formula, symmetry, case, method, remark, result
Sn4S7Se, P1, "Te substituting for S (site 4 of 7), 1 in 14", PBEsol+D3(BJ), doubtful: it includes the strain energy of another functional's geometry, substitution energy 1.04 eV
monoclinic Hf2TiNiSi4, "Pm, No. 6", -, r²SCAN, -, ρ_calc 7.647 g/cc; average distance from each atom to its closest neighbor 2.431 Å; unit cell dimension a 5.036 Å; b 3.699 Å; length of lattice vector c 6.826 Å; angle β between the conventional lattice vectors a and c 100.4 deg
InGaS2, R3m, "sheet, 2 layers", r2SCAN+D3(BJ), doubtful, EA 4.75 eV
(110)-oriented tetragonal ordered Rb0.5Na0.5F surface, "P4/mmm, No. 123", 5.3 Å thick layer, r²SCAN, -, EA 0.52 eV
In2SbCl, P-6m2, "sheet, 3 layers", rev-vdW-DF2, doubtful, workfunction 3.46 eV
tetragonal Al4As3PO16, "I-4, No. 82", -, PBE, -, V/N 16.7 Å^3/atom
1T-TiSe2, P-3m1, "Bi substituting for Ti, 1 in 9", PET-OMat-S (machine-learned potential), doubtful: it includes the strain energy of another functional's geometry, substitution energy 3.39 eV
Th3Rh3Al2Ga, Amm2, -, PBEsol, -, calculated band gap Eg 0.00 eV
orthorhombic GaAlNP, "Pmn21, No. 31", -, WC, doubtful: it includes the strain energy of another functional's geometry, formation energy per atom -0.48 eV/atom
orthorhombic ordered ZnSe0.25S0.5Te0.25, "Amm2, No. 38", -, Stillinger-Weber (force field), -, V/N 22.9 Å^3/atom
trigonal ordered AlAs0.5Sb0.5, "P3m1, No. 156", -, PBEsol, -, C33 126.3 GPa; C44 25.68 GPa
alpha-bismuth selenide, -, "nanosheet, layer count 3", r²SCAN, -, ionization energy 5.76 eV